Computed values

K<sub>2</sub>RaNb<sub>2</sub>O<sub>7</sub> [I4/mmm]; DFT (r2SCAN); formation enthalpy: -2.82 eV per atom
C14H20N2O10 [P-1]; r2SCAN+rVV10; formation enthalpy: -0.55 eV per atom
BaCaPd<sub>4</sub> [F-43m]; DFT (r2SCAN); formation enthalpy: -0.64 eV per atom
BaLa<sub>2</sub>Mg<sub>2</sub>In<sub>2</sub> [R-3m]; DFT (r2SCAN); formation enthalpy: -0.39 eV per atom
ZrPd5Au6 [Immm]; DFT (r2SCAN); formation enthalpy: -0.31 eV per atom
IrCu<sub>3</sub> [R-3m]; DFT (r2SCAN); formation enthalpy: 0.05 eV per atom
YMo<sub>16</sub>O<sub>44</sub> [P1]; r2SCAN+U; formation enthalpy: -2.04 eV per atom
CaAg<sub>6</sub>Ga<sub>6</sub> [Immm]; DFT (r2SCAN); formation enthalpy: -0.09 eV per atom
Cs<sub>3</sub>Mg<sub>2</sub>Br<sub>7</sub> [I4/mmm]; r2SCAN+rVV10; formation enthalpy: -1.91 eV per atom
CeHg<sub>3</sub> [P6<sub>3</sub>/mmc]; DFT (r2SCAN); formation enthalpy: -0.44 eV per atom
Ca<sub>2</sub>Pd<sub>5</sub>Zn<sub>2</sub>Ga [P4/mbm]; DFT (r2SCAN); formation enthalpy: -0.67 eV per atom
Ba<sub>2</sub>AuIn<sub>3</sub>Al<sub>4</sub> [P-4m2]; DFT (r2SCAN); formation enthalpy: -0.42 eV per atom
Sc<sub>8</sub>Ni<sub>2</sub>Au [C2/m]; DFT (r2SCAN); formation enthalpy: -0.28 eV per atom
Nb<sub>8</sub>Sn [I4/mmm]; DFT (r2SCAN); formation enthalpy: -0.05 eV per atom
AgRhF<sub>6</sub> [Fm-3m]; DFT (r2SCAN); formation enthalpy: -1.52 eV per atom
TlBa<sub>4</sub>Bi<sub>3</sub>O<sub>12</sub> [C2/m]; DFT (r2SCAN); formation enthalpy: -1.94 eV per atom
Sc<sub>2</sub>GaSn [P2<sub>1</sub>/m]; DFT (r2SCAN); formation enthalpy: -0.68 eV per atom
Ba<sub>2</sub>Ag<sub>2</sub>HfSe<sub>5</sub> [C2/m]; r2SCAN+rVV10; formation enthalpy: -1.47 eV per atom
Fe<sub>15</sub>O<sub>16</sub> [C2/m]; r2SCAN+U; formation enthalpy: -1.43 eV per atom
CsHI<sub>4</sub> [P-1]; r2SCAN+rVV10; formation enthalpy: -0.60 eV per atom
Pu<sub>5</sub>Ru<sub>3</sub> [I4/mcm]; DFT (r2SCAN); formation enthalpy: -0.24 eV per atom
barite-type BaBeF<sub>4</sub>; DFT (r2SCAN); formation enthalpy: -3.94 eV per atom
TaRu2Zn [Fm-3m]; DFT (r2SCAN); formation enthalpy: -0.40 eV per atom
Ca2Sb3 [Pnna]; r2SCAN+rVV10; formation enthalpy: -0.88 eV per atom
Ag3Cd2GeO6 [C2/m]; DFT (r2SCAN); formation enthalpy: -0.94 eV per atom
Zr<sub>4</sub>Ni<sub>2</sub>Ga<sub>5</sub> [P2/m]; DFT (r2SCAN); formation enthalpy: -0.56 eV per atom
La4RuZn [F-43m]; DFT (r2SCAN); formation enthalpy: -0.27 eV per atom
Cs2CdSnF6 [P4/mmm]; DFT (r2SCAN); formation enthalpy: -2.65 eV per atom
CaInPuBr<sub>6</sub> [P-31c]; r2SCAN+rVV10; formation enthalpy: -1.76 eV per atom
Sr<sub>2</sub>InBi<sub>4</sub> [I4/mmm]; r2SCAN+rVV10; formation enthalpy: -0.56 eV per atom
C<sub>12</sub>H<sub>4</sub>Cl<sub>4</sub>S<sub>4</sub> [P2<sub>1</sub>/c]; r2SCAN+rVV10; formation enthalpy: 0.04 eV per atom
BaCuCrF<sub>7</sub> [Cc]; r2SCAN+U; formation enthalpy: -3.09 eV per atom